Calculated properties

We ran PBE+D3(BJ) on monoclinic ZrCl₄ (zirconium(IV) chloride) (space group P2/c) (remark: doubtful) and found that its hole effective mass m_h* harmonically averaged over directions is 1.854 m0.

We ran rSCAN on monoclinic Li5 O5 Ta1 (space group C2/m) (-1.6% uniaxial strain parallel to [100]) (remark: doubtful) and found that its hole effective mass m_h* harmonically averaged over directions is 1.830 m0.

We ran RPBE on monoclinic O8 Si3 Sn1 (space group C2) (remark: doubtful) and found that its hole effective mass m_h* harmonically averaged over directions is 4.211 m0.

We ran MS2 on cubic As1 F6 K1 Rb2 (space group Fm3̄m) and found that its hole effective mass m_h* harmonically averaged over directions is 2.073 m0.

When TiSiC2 (space group P63mc) (-1.5% uniaxial strain along [1-100]) is calculated with PW91, the hole effective mass m_h* harmonically averaged over directions is 0.531 m0.

We ran PBE on GeSiN2O (space group P21) (-0.75% biaxial strain in the (100) plane) (remark: doubtful) and found that its hole effective mass m_h* harmonically averaged over directions is 1.937 m0.

We ran LDA on tetragonal O9 Pb3 Ti2 Zr1 (space group P4/mmm) and found that its hole effective mass m_h* harmonically averaged over directions is 0.407 m0.

When cubic Ag₂SiF₆ (silver fluorosilicate) (space group Fm3̄m) is calculated with PBEsol (remark: doubtful), the hole effective mass m_h* harmonically averaged over directions is 3.490 m0.

We ran optB88-vdW on 24R-silicon carbide (biaxial ε_∥ = +1.5%, (0001) plane) and found that its hole effective mass m_h* harmonically averaged over directions is 0.532 m0. Experimentally, unstrained SiC (phase not stated) has a hole mass of 1 m_e.

When trigonal S1 Se1 Zn2 (space group P3m1) (biaxial ε_∥ = -3.6%, (0001) plane) is calculated with PBEsol, the hole effective mass m_h* harmonically averaged over directions is 0.309 m0, the strain energy E_s is 25.44 meV/atom and the average in-plane normal stress (+ tensile, − compressive) is -5.671 GPa.

When YScIn2N4 (space group Cm) (+4.5% shear strain between [001] and [010]) is calculated with vdW-DF-cx (remark: doubtful), the hole effective mass m_h* harmonically averaged over directions is 0.565 m0.

When tetragonal Ba1 Li4 N2 (space group I4₁/amd) (biaxial ε_∥ = -0.5%, (110) plane) is calculated with PBEsol (remark: doubtful), the hole effective mass m_h* harmonically averaged over directions is 1.961 m0.